## hexagonal La2O3, Sb-on-La substitution (Sb_La), charge -1, spin 1/2, about Cs symmetry, nucleus: O with 5 La at 2.43 to 2.82 Å, 2.8 Å from the atom with the most spin
r2SCAN on HSE06 geometries results
remark: this charge is never the stable one
integrated spin magnetization in the atom's Voronoi volume: 0.063 electrons

## m-HfO2, Zr-on-Hf substitution next to a Lu-on-Hf substitution (Zr_Hf–Lu_Hf), charge 0, spin 1/2, about C1 symmetry, nucleus: Hf with 7 O at 2.04 to 2.20 Å, 2.11 Å from the atom with the most spin
r2SCAN on HSE06 geometries results
integrated spin magnetization in the atom's Voronoi volume: -0.015 electrons

## diamond cubic Si, Mn in an interstitial position next to a substitutional Ga dopant (Mn_i–Ga_Si), charge +1, spin 5/2, about C3v symmetry, nucleus: Si with 4 Si at 2.36 to 2.42 Å and 1 Mn at 2.82 Å, 2.82 Å from the atom with the most spin, mean of 3 alike
hybrid DFT (HSE06) results
integrated spin magnetization in the atom's Voronoi volume: 0.031 electrons
s contribution to the site's PAW-sphere spin magnetisation: 0.002 electrons
Np↑ − Np↓ in the atom's PAW sphere: 0.010 electrons
d-orbital spin population in the atom's PAW sphere: 0.002 electrons

## 4H-SiC, Ir-on-Si substitution (Ir_Si), 4H polytype, charge 0, spin 1/2, on the hexagonal site of Si, about Cs symmetry, nucleus: C with 4 Si at 1.88 to 1.89 Å, 4.76 Å from the atom with the most spin, mean of 2 alike
r2SCAN on HSE06 geometries results
integrated spin magnetization in the atom's Voronoi volume: 0.019 electrons

## HfZrO4 (Pc), Ta-on-Hf substitution next to a Ga-on-Hf substitution (Ta_Hf–Ga_Hf), polar orthorhombic phase, Hf and Zr in alternate (001) planes, charge -1, spin 1/2, about C1 symmetry, nucleus: Zr with 7 O at 2.03 to 2.29 Å, 3.44 Å from the atom with the most spin
DD-PBE0 on HSE06 geometries results
integrated spin magnetization in the atom's Voronoi volume: 0.011 electrons

## HfSiO4 (I41/amd), N on O's site next to P on Si's site, charge -1, spin 1/2, about C1 symmetry, nucleus: P with 3 O at 1.55 to 1.58 Å and 1 N at 1.56 Å, part of the defect, 3.65 Å from the atom with the most spin
r2SCAN on HSE06 geometries results
remark: this charge is never the stable one
integrated spin magnetization in the atom's Voronoi volume: 0.014 electrons

## diamond-cubic Ge (Fd-3m), Hg on Ge's site, at the measured lattice, charge 0, spin 1, about C3v symmetry, nucleus: Ge with 4 Ge at 2.45 Å, 6.19 Å from the atom with the most spin, mean of 6 alike
DD-PBE0 on HSE06 geometries results
remark: the ground state is unsure; probably depends on the cell's size; sensitive to the k-mesh
integrated spin magnetization in the atom's Voronoi volume: 0.032 electrons